According to SevenNet-l3i5 (machine-learned potential), TiV$_3$CoPd$_3$Si$_4$ (space group Pm) has an atomic volume of 14 Å³/atom.
According to SevenNet-0 (machine-learned potential), In$_6$P$_3$Sb$_2$As (space group Cm) has a formation energy from the elements of -0.2 eV/atom.
At the vdW-DF-C09 level, the (010) surface of HFeSe$_2$ (space group Pnnm) (5.9 Å thick) shows a magnetic moment per atom of 0.6 Bohr magnetons per atom.
At the PBEsol level, orthorhombic PdSi shows a formation energy from the elements of -0.6 eV/atom. Measurements on it find a formation enthalpy of -54 kJ/mol.
At the HSE06@PBE level, the (010) surface of ordered Ge$_{0.5}$Si$_{0.5}$O$_2$ (space group Cc) (13.3 Å thick) shows an EA of 4.3 eV.
According to PW91, Fe$_2$RhCo (space group P4/mmm) has a calculated band gap of 0.0 eV.
According to HSE06@PBE, a 2D sheet of ordered Sb$_2$Se$_{1.5}$Te$_{1.5}$ (space group Cm) (1-layer slab) (remark: doubtful) has an EA of 4.3 eV.
According to PBEsol, the (001) surface of NbPSe (space group Immm) (18.6 Å thick) has an average DOS within approximately ±0.2 eV of the Fermi level of 0.514 states/eV per atom.